First-principles data

When the reaction SiH2OCH(CH3)2* → SiHOCH(CH3)2* + H* on Si/Ti-terminated C54-TiSi2(131) (axes a < b < c) is calculated with harmonic transition-state theory on rev-vdW-DF2 (remark: this method missed its lab check on barriers), the log10 of the forward rate constant in s⁻¹ (200 °C) is 6.5, the log10 of the forward rate constant in s⁻¹ (300 °C) is 7.8, the log10 of the forward rate constant in s⁻¹ (400 °C) is 8.7 and the log10 of the backward rate constant in s⁻¹ (300 °C, per site at unit coverages) is 7.9.
We ran r²SCAN+rVV10 on the ligand transfer F* + B(CH3)3 → CH3* + BF(CH3)2, which hands CH3 to a top Al atom (originally bonded to 2 O and 2 F) on fluorinated α-Al2O3(0001), with 10.2 F per nm² (1.37 nm² cell) (remark: the starting site has a lower form) and found that its Bader charge of the reacting Al atom at the transition state is 2.56 e, its Bader charge of the reacting F atom at the transition state is -0.90 e, its Bader charge of the reacting B atom at the transition state is 2.11 e and its Bader charge of the reacting C atom at the transition state is -0.78 e.
When the boron-lithium pair (B_{Si}–Li_{i}) in low quartz (SiO2) (charge +1, spin 1/2, about C1 symmetry, nucleus: Li with 4 O at 1.90 to 2.07 Å, part of the defect, 1.9 Å from the atom with the most spin) is calculated with PBEsol on HSE06 geometries, the isotropic ⁷Li hyperfine coupling a is -2.57 MHz, the axial ⁷Li hyperfine coupling b (A∥ = a + 2b) is 2.63 MHz, the quadrupole coupling eQVzz/h of ⁷Li is 0.11 MHz and the net spin on the atom (in its Voronoi cell) is 0.000 electrons.
When CH3NH2(ads) → CH3(ads) + NH2(ads) on η2-phase CuAl(001), Al/Cu-terminated, Miller indices referred to axes b < c < a is calculated with rev-vdW-DF2 (remark: not checked against measurements), the reaction energy (each species adsorbed separately) is -0.96 eV.